DFT results

| formula | space group | functional | remark | effective mass of electrons [m0] |
|---|---|---|---|---|
| B2NP | Pmc21 | WC | - | 0.37 |
| ZnInAsTe | R3m | MS0 | - | 0.04 |
| MgHgGa2Al2S6Se2 | P1 | r2SCAN | - | 0.23 |
| Rb2NaIrBr6 | P-3m1 | r²SCAN+SOC | - | 1.05 |
| PtKO₆I | P312 | HSE06 | doubtful | 2.45 |
| Al₈Cd₂As₇PS₂ | Pm | PBEsol | doubtful | 0.34 |
| Rb2TeCl4I2 | I4/m | TASK | - | 0.95 |
| ScNa₂SbSe₃S | Pm | PBEsol | doubtful | 0.23 |
| Cu3AgAl4O8 | R-3m | LDA | - | 0.63 |
| MgZnHg2STe3 | Amm2 | HSE06 | - | 0.09 |
| SnC₅Si₂ | I4̄ | OFR2 | - | 0.59 |
| Cu₂SiSSe₂ | Cmc2₁ | r2SCAN | - | 0.18 |